Calculated properties

We ran r2SCAN+rVV10 on a 5-layer stack of BN in Ab Ca Ab Ba Ac stacking (stacking listed bottom to top, anions in uppercase) (remark: not checked against measurements) and found that its conduction band minimum at M relative to the top vacuum level is -1.098 eV, its layer 1 character of the conduction-band minimum (bottom layer = 1) is 3 %, its layer 2 character of the conduction-band minimum (bottom layer = 1) is 14 %, its layer 3 character of the conduction-band minimum (bottom layer = 1) is 34 %, its layer 4 character of the conduction-band minimum (bottom layer = 1) is 36 % and its layer 5 character of the conduction-band minimum (bottom layer = 1) is 13 %. We ran r2SCAN+rVV10 on a 5-layer stack of MoS2 in AbA BcB AbA BcB CbC stacking (stacking listed bottom to top, anions in uppercase) (remark: not checked against measurements) and found that its EC(K) − E_vac,top is -4.444 eV, its layer 1 character of the conduction-band minimum (bottom layer = 1) is 0.00 %, its layer 2 character of the conduction-band minimum (bottom layer = 1) is 0.00 %, its layer 3 character of the conduction-band minimum (bottom layer = 1) is 100 %, its layer 4 character of the conduction-band minimum (bottom layer = 1) is 0.00 % and its layer 5 character of the conduction-band minimum (bottom layer = 1) is 0.00 %.